r2SCAN + spin-orbit coupling run on rhombohedral Hf1 Ni3 (No. 166), conduction-band electrons (remark: The undoped crystal's own electrons and holes change the coefficient by 10 μV/K or more up to 10²¹ per cm³ at 300 K, up to 10²¹ at 600 K and up to 10²¹ at 900 K, and the second set's often at heavier doping and lower temperature too. Those values hang on the overlap, and on giving electrons and holes the same relaxation time. HSE06 gives these bands no gap) finished: thermoelectric power at 600 K and a carrier density of 1e+18 cm⁻³ = -14 μV/K, thermoelectric power at 600 K and a carrier density of 1e+19 cm⁻³ = -14 μV/K, thermoelectric power at 600 K and a carrier density of 1e+20 cm⁻³ = -15 μV/K, thermoelectric power at 600 K and a carrier density of 1e+21 cm⁻³ = -20 μV/K
r2SCAN + spin-orbit coupling run on triclinic Bi3 O5 (No. 2) (remark: The undoped crystal's own electrons and holes change the coefficient by 10 μV/K or more up to 10¹⁸ per cm³ at 900 K, and the second set's often at heavier doping and lower temperature too. Those values hang on the gap, and on giving electrons and holes the same relaxation time. r2SCAN usually makes a gap too narrow. HSE06 gives these bands a gap of 2.10 eV) finished: undoped electrical conductivity over relaxation time along the best-conducting direction at 900 K = 0.0041 ×10¹⁸ per Ω m s, second-largest eigenvalue of the σ/τ tensor at zero doping and 900 K = 0.0011 ×10¹⁸ per Ω m s, smallest principal value of intrinsic σ/τ at 900 K = 0.00046 ×10¹⁸ per Ω m s
HSE run on pyrochlore Lu2Sn2O7, Sn 3d5/2 XPS peak finished: EB referred to the valence-band maximum (VBM) = 480.78 eV
r²SCAN run on orthorhombic Sc2 Se1 (No. 63) finished: (1/ρ)(dρ/dT) at 300 K = 0.37 % per K, resistivity ρ at T = 77 K = 8.6 micro-ohm cm, electrical resistivity ρ at 300 K of a 8 nm wire oriented along the most favourable of the three axes = 48 micro-ohm cm, current-weighted MFP at 300 K = 4.2 nm, transport relaxation time τtr (Drude model, 300 K) = 14 fs, electronic contribution to the thermal conductivity at 300 K (Wiedemann–Franz law) = 12 W/mK